Calculated properties

Al3NiOs2U3 (#189) by MACE-MPA-0 (machine-learned potential) → compression modulus 133 GPa
MoS4Zr (#12) by rev-vdW-DF2 → compression modulus 45 GPa
ordered Pb3Mo0.5W1.5O9 (#146) by MACE-MPA-0 (machine-learned potential) → compression modulus 40 GPa
CdHf2Mo (#123), using the Hf2MoIn cell parameters by r2SCAN → compression modulus 121 GPa
NbW2 (#227), using the ZrW2 cell parameters by PBEsol → compression modulus 205 GPa
SrAl2As2 (R-3m) by SevenNet-l3i5 (machine-learned potential) → compression modulus 52 GPa
GaInN4ScY (#6) by PET-OMat-S (machine-learned potential) → compression modulus 122 GPa
Kr (#194) by vdW-DF3-opt2 → compression modulus 4 GPa; vs expt.: Kr (fcc, Fm-3m): bulk modulus = 3.5 GPa
HfS2Se2W (#8) by rVV10 → compression modulus 42 GPa
Ba5OSb2Se (#123) by r2SCAN → compression modulus 37 GPa
InAs (P63/mmc) by PBEsol → compression modulus 71 GPa; vs expt.: InAs (zincblende, F-43m): bulk modulus = 57.9 GPa
F6TlU (#148) by HSE06 (remark: doubtful) → compression modulus 9 GPa